First-principles data

GGA-PBEsol gives a 5-atom Zn cluster on α-cristobalite SiO2(101) with 4.9 single silanols per nm² (lowest form found, unreacted with the surface) (remark: the same calculation in r2SCAN+rVV10 missed its lab check; a larger cell may hold a lower, longer shape) a binding energy per atom against isolated adatoms (positive if bound) of 0.38 eV, an energy to detach one atom as an isolated adatom of 0.30 eV, an energy per atom relative to the bulk metal of 1.14 eV, a binding energy per atom against free atoms (positive if bound) of 0.44 eV and an energy to split into adsorbed clusters of 3 and 2 atoms of 1.17 eV.
GGA-PBEsol predicts that the band of the Ge-N stretch of NH2 bonded to Ge (mixed with the wag of NH2 bonded to Ge; one mode per cell) at the reacting site after the step NH3(g) → NH2* + H* (at the two atoms of one dimer (bare Ge and bare Ge)) on (001) face of silicon (2×1 structure, rest of the surface covered with H) (2.4 nm² cell) (remark: not checked against measurements; the product may have lower forms; rough, from few k-points) has an infrared intensity (per cell, summed over both in-plane directions) of 61 km/mol.
binary-encounter-Bethe (BEB) theory on G0W0 levels//ωB97X-D3(BJ) gives gaseous Mg(SiH3)Cl (name: chloro(silyl)magnesium) (remark: this method missed its lab check) a peak total electron-impact ionization cross section of 11.5 Å².
r²SCAN gives vanadium carbide in Fm3̄m, cubic (in tension along [100], other stresses relaxed) (remark: past the first instability in r2SCAN) a strain energy (at 20% tensile strain) of 320.1 meV/atom and a strain energy (at 22.5% tensile strain) of 370.7 meV/atom.
RPBE predicts that indium cluster (n = 3) on a bare TiC(100) substrate (lowest form found, unreacted with the surface) (remark: the same calculation in r2SCAN+rVV10 missed its lab check) has a binding energy per atom against isolated adatoms (positive if bound) of 0.13 eV, an energy to detach one atom as an isolated adatom of 0.41 eV and a binding energy per atom against free atoms (positive if bound) of 1.77 eV.
HSE predicts that the complex formed by hydrogen at an interstitial site and scandium at the hafnium position in ferroelectric orthorhombic hafnia (charge -1, spin 1/2, about C1 symmetry, nucleus: Hf with 7 O at 2.03 to 2.27 Å, 4.71 Å from the atom with the most spin) (remark: hardly checked against measurements for such a metal; this charge is never the stable one; the electron may be partly the host's own; the orbital term is left out, and may be large; the isotropic part lacks core polarization) has a principal ¹⁷⁷Hf hyperfine value (smallest in size) of 19.9 MHz, a principal ¹⁷⁷Hf hyperfine value (middle in size) of 20.3 MHz and a principal ¹⁷⁷Hf hyperfine value (largest in size) of 21.9 MHz.
DD-r2SCAN gives rhenium at the silicon position in 4H-silicon carbide (in its lowest form at each charge) (remark: not checked against measurements) a lowest principal value of the elastic dipole (positive if it expands the crystal) (charge +1, Fermi level at the valence band top) of 4.1 eV, a middle principal value of the elastic dipole (positive if it expands the crystal) (charge +1, Fermi level at the valence band top) of 11.3 eV and a highest principal value of the elastic dipole (positive if it expands the crystal) (charge +1, Fermi level at the valence band top) of 11.3 eV.
r2SCAN+rVV10 predicts that Mn at the coincidence interface of Cu(111) with two sheets of 2H-MoS2 (substituting on the most compressed Cu site, one solute atom per 1.04 nm², matched at 19:12 surface cells, rotated by 6.6°, MoS2 strained by -0.2% and -0.2%) (remark: not checked against measurements; an idealized interface, with no sites tried inside the MoS2) has a segregation energy from a substitutional site in bulk Cu (negative if bound) of 0.06 eV.
PBEsol on HSE06 geometries gives the complex formed by a gallium vacancy defect and tin at the gallium position in gallium arsenide (charge 0, spin 1, about Cs symmetry, nucleus: Sn with 4 As at 2.58 to 2.61 Å, part of the defect, 5.93 Å from the atom with the most spin) (remark: probably depends on the cell's size) a net spin on the atom (in its Voronoi cell) of 0.007 electrons.
r2SCAN with half a core hole predicts that an O atom (neighbours Ga at 1.90 Å (which has 4 O), Ga at 1.90 Å (4 O), Ga at 2.01 Å (5 O), Zn at 2.22 Å (5 O); 2.72 Å from the defect) at an O vacancy (charge +2; the missing O was bonded to 2 Ga and 1 Zn; nearest metals Zn at 2.4 Å, Ga at 2.5 Å, Ga at 2.8 Å, Ga at 2.9 Å and Zn at 3.3 Å) in amorphous Ga-Zn oxide (Ga:Zn = 2:1) (1 eV broadening, energy scale calibrated to ZnO's measured peak) (remark: not checked against measurements; a learned potential made the glass) has a peak cross-section of the O K-edge absorption (1st of 3 peaks) of 1.11 Mb, a peak cross-section of the O K-edge absorption (2nd of 3 peaks) of 1.00 Mb and a peak cross-section of the O K-edge absorption (3rd of 3 peaks) of 1.15 Mb.
HSE06 on r2SCAN geometries predicts that an O atom (bonded to 1 In and 2 Ga; 3.78 Å from the defect) at interstitial H (charge -1; as H on metal; nearest metals Ga at 1.7 Å, In at 1.9 Å, Ga at 2.8 Å, Ga at 3.0 Å and Ga at 3.0 Å) in amorphous oxide with a metal composition of In:Ga:Zn = 2:3:1 (remark: such values missed their lab check; a learned potential made the glass; usually not the lowest form at this charge) has a quadrupole coupling C_Q of ¹⁷O of 4.93 MHz.
RPBE//rev-vdW-DF2 predicts that the reaction CH2CHCH* + O* → CHCHCH* + OH* on Ir(100) has an activation barrier from the separately adsorbed reactants of 1.05 eV.